Simulation summary

Calculations on the Ga_Zn defect in Ir3Zn in I4/mmm (1/8 substitution) with r²SCAN+SOC yield a substitutional energy of -0.33 eV.
With HSE06, we obtain for TiTe in P-6m2 a near-Fermi-level density of states (DOS, window half-width ≈ 0.4 eV) of 0.270 states/eV per atom.
Calculations on the v_Cu^{0} defect in Pt5Cu3 in R-3m (copper-rich, 32 atoms/cell) with r2SCAN (remark: doubtful) yield a formation energy of 1.18 eV.
With r2SCAN, we obtain for BeCdSn2As4 in I-4 a calculated bandgap of 0.46 eV.
With TM, we obtain for the (11-20) surface of La2SbSe in R-3m (6.6 Å film) a work function φ of 3.16 eV.
With PBEsol, we obtain for the (100) surface of MgCu5 in C2/m (3.9 Å film) a work function φ of 4.49 eV.
Calculations on Sn2ZrTiO6 in I4mm with PBEsol (remark: doubtful) yield an average electron effective mass of 0.32 m_e.
With SevenNet-0 (machine-learned potential), we obtain for BaCa2Au2 in I4/mmm (remark: without LO-TO splitting) a highest optical phonon frequency at Γ of 170 cm⁻¹.
With HSE06, we obtain for a (100)-oriented surface of Na4GaI5 in C2/m (19.7 Å slab) a calculated bandgap of 3.59 eV.
With r2SCAN, we obtain for Fe2CoNi5 in Cmmm a bulk modulus B of 212 GPa.
With r²SCAN+D3(BJ), we obtain for an ultrathin sheet of 3R-InSe (3 monolayers) a reciprocal of the direction-averaged inverse hole effective mass of 3.516 m_e.
Calculations on AuAg3 in C2/m with r2SCAN yield a near-Fermi-level density of states (DOS, window half-width ≈ 0.2 eV) of 0.236 states/eV per atom and an average Fermi velocity of 12.97 10⁵ m/s.
With BEEF-vdW, we obtain for a (001)-oriented surface of Hf2CuSi4 in Cmcm (5.5 Å slab) (remark: doubtful: it includes the strain energy of another functional's geometry) a surface energy σ of 1.95 J m-2.
Calculations on Gd substituting for Ca in scheelite-type CaMoO4 in I41/a (1 in 4) with v2-sregTM yield a net spin magnetization integrated over the cell of 8 μB and a largest local spin magnetic moment μ_spin of 6.813 μB.
Calculations on a (001)-oriented surface of BaCdO2 in Pnma (17.9 Å slab) with r²SCAN-L (remark: doubtful: it includes the strain energy of another functional's geometry) yield a surface energy σ of 0.92 J m-2.
With r2SCAN, we obtain for ordered Sn0.0625Si0.4375Ge0.5 in Pmm2 a calculated maximum gap around the Fermi energy of 0.506 eV and a calculated occupied-unoccupied gap of 0.506 eV.